(10-10) Ca3Sn surface (P6_3/mmc, hexagonal), 12.3 Å film; hybrid DFT (HSE06); calculated electronic band gap 0.00 eV
CaLa5Au6 (Immm, orthorhombic); r2SCAN-L; density of states N(E) averaged over approximately EF ± 0.4 eV 0.866 states/eV per atom
CdZrF6 (cadmium hexafluorozirconate) (Fm-3m, cubic), (0 0 1) face, 4.2 Å film; r2SCAN+rVV10; electron affinity (EA) 4.26 eV
La4InGa3 (R-3m, rhombohedral); hybrid DFT (HSE06); density of states N(E) averaged over approximately EF ± 0.2 eV 0.353 states/eV per atom